[r²SCAN with HSE06 band edges] B3 Ca5 F1 O9 (Cm), O-on-F antisite (OF), in the growth that favours it most (remark: further charges may be stable): defect formation energy at the valence band maximum (q = 0) = 0.86 eV, defect formation energy at the valence band maximum (q = -1) = 2.65 eV
[r²SCAN+rVV10 with HSE06 band edges] Ba2 Bi2 Ca1 (Cmc2_1), substitutional Co impurity at the Ca site (CoCa): number of unpaired spins in charge state +1 = 4, number of unpaired spins in charge state 0 = 3, number of unpaired spins in charge state -1 = 2
[r²SCAN+rVV10 with HSE06 band edges] C12H12CdCl2N2O2 (P-1), Cd monovacancy (VCd), in equilibrium with the phases into which the crystal would decompose (remark: further charges may be stable): defect formation energy at the valence band maximum (q = +2) = 2.11 eV, defect formation energy at the valence band maximum (q = +1) = 2.97 eV, defect formation energy at the valence band maximum (q = 0) = 4.03 eV, defect formation energy at the valence band maximum (q = -1) = 6.38 eV, defect formation energy at the valence band maximum (q = -2) = 8.48 eV
[r2SCAN] tetragonal GeO2, substitutional N impurity at the O site neighboring a substitutional Si impurity at the Ge site (NO–SiGe): E_rel (lowest found at r = 3.35 Å, q = -1, zero at the nearest pair) = -0.10 eV, E_rel (lowest found at r = 3.45 Å, q = -1, zero at the nearest pair) = -0.18 eV, E_rel (lowest found at r = 3.93 Å, q = -1, zero at the nearest pair) = -0.14 eV, E_rel (lowest found at r = 4.33 Å, q = -1, zero at the nearest pair) = -0.17 eV, E_rel (lowest found at r = 4.41 Å, q = -1, zero at the nearest pair) = -0.17 eV
[r2SCAN] PbIn2S4 (Pnma), (101) surface, ending in S over In, from the bulk band edges: E_vac − E_VBM = 6.8 eV
[r2SCAN] Ge3 Hf5 (P6_3/mcm), single antimony impurity atom (remark: it replaces Ge): solution energy at the solubility limit = 0.34 eV, solute relaxation volume = 7.3 Å³ per solute atom
[r²SCAN+rVV10 with HSE06 band edges] Cd2 Hg1 Se1 Te2 (Cmc2_1), substitutional F impurity at the Se site (FSe): charge-state transition level (+/−) referenced to the VBM = 0.83 eV, charge-state transition level (+/−) under the CBM = 0.18 eV
[r2SCAN] fcc Co, (1 0 0) slab, outermost layer Co, subsurface Co: work function = 4.4 eV [experimental value: Co (fcc, Fm-3m): work function 5 eV]
[r²SCAN+U] Mn1 O3 Se1 (P2_1/c), (0 1 0) slab, outermost layer Se (out of SeO), subsurface a half layer of Mn2O4, O (out of SeO), O, Mn, O, SeO, SeO, O, Mn, O and SeO: computed surface bandgap E_g = 3.51 eV
[r²SCAN+rVV10] Cs1 Cu2 Sc3 Te6 (C2/m), (2 0 -1) slab, outermost layer a half layer of Cs, subsurface Te: mean in-plane tensile surface stress = 0.2 N/m
[HSE06] KSnO(PO4) (Pna21), Sb on Sn's site, site 4a at 0.25 0.75 0.8: charge-state transition level (+/−) referenced to the VBM = 4.08 eV, charge-state transition level (+/−) under the CBM = 1.10 eV
[r²SCAN+rVV10] Pb1 Sn1 Te2 (R-3m), (10-14) slab, outermost layer Pb1 Sn1 Te2, subsurface Pb1 Sn1 Te2: mean in-plane tensile surface stress = 0.0 N/m